DFT results

Compound	Symmetry	Method	Remark	Result
monoclinic lithium orthotantalate	C2/m	DFT-LDA	doubtful: it includes the strain energy of another functional's geometry	formation energy -2.75 eV per atom
SrPdP	P213	SCAN+rVV10	-	density of states within about 0.4 eV of the Fermi level 0.369 states/eV per atom